## ordered Ta0.25Nb0.75N (space group Pmm2), neutral Nb-on-Ta antisite defect, 32-atom cell
DFT (r2SCAN) results
average outward breathing displacement of the defect's nearest neighbours: 0.014 Å
maximum displacement of a host atom from its unrelaxed position: 0.016 Å

## InAl4Sb5 (space group Cm), neutral Al vacancy (site 1 of 4), 30-atom cell
DFT-PBEsol results
average outward breathing displacement of the defect's nearest neighbours: -0.321 Å
maximum displacement of a host atom from its unrelaxed position: 0.358 Å

## Ti2GaAl (space group Cmmm), neutral Ga vacancy, under +0.75% of biaxial strain in the (100) plane ({100} on the underlying tetragonal axes), 32-atom cell
DFT-PBEsol results
average outward breathing displacement of the defect's nearest neighbours: -0.005 Å
maximum displacement of a host atom from its unrelaxed position: 0.047 Å

## grattarolaite (Fe3PO7) (space group R3m), neutral missing O atom (3-fold site), 33-atom cell
DFT-PBE results
remark: not the ground state
average outward breathing displacement of the defect's nearest neighbours: 0.170 Å
maximum displacement of a host atom from its unrelaxed position: 0.733 Å

## RbNiCl3 (space group P63/mmc), neutral Rb vacancy, 30-atom cell
DFT-PBEsol results
average outward breathing displacement of the defect's nearest neighbours: 0.036 Å
maximum displacement of a host atom from its unrelaxed position: 0.063 Å

## TiSnS3Se (space group P3m1), neutral Sn-on-Se antisite, 24-atom cell
PBE+D3(BJ) results
average outward breathing displacement of the defect's nearest neighbours: 0.066 Å
maximum displacement of a host atom from its unrelaxed position: 0.166 Å

## ZnSn3O4 (space group Pmm2), neutral Zn-on-Sn antisite defect (site 2 of 2), 32-atom cell
PBE+D3(BJ) results
average outward breathing displacement of the defect's nearest neighbours: 0.033 Å
maximum displacement of a host atom from its unrelaxed position: 0.040 Å

## ordered PtGe0.5Si0.5 (space group Pmc2_1), neutral Si-on-Pt antisite defect (next to 2 Ge, 4 Pt and 4 Si), 32-atom cell
DFT (LDA) results
average outward breathing displacement of the defect's nearest neighbours: 0.024 Å
maximum displacement of a host atom from its unrelaxed position: 0.259 Å

## orthorhombic PtSi (space group Pnma), neutral Si vacancy, 32-atom cell
DFT (r2SCAN) results
average outward breathing displacement of the defect's nearest neighbours: -0.001 Å
maximum displacement of a host atom from its unrelaxed position: 0.161 Å

## Zr4C3N (space group Pm-3m), neutral N-on-C antisite defect, 32-atom cell
DFT-PBEsol results
average outward breathing displacement of the defect's nearest neighbours: 0.005 Å
maximum displacement of a host atom from its unrelaxed position: 0.011 Å

## PdNa2C2 (space group P-3m1), neutral missing C atom, 30-atom cell
DFT (r2SCAN) results
average outward breathing displacement of the defect's nearest neighbours: -0.769 Å
maximum displacement of a host atom from its unrelaxed position: 0.840 Å

## In2AlGaAs3Sb (space group Pm), neutral As-on-In antisite (next to 2 As and 2 Sb), 32-atom cell
DFT (r2SCAN) results
average outward breathing displacement of the defect's nearest neighbours: -0.020 Å
maximum displacement of a host atom from its unrelaxed position: 0.089 Å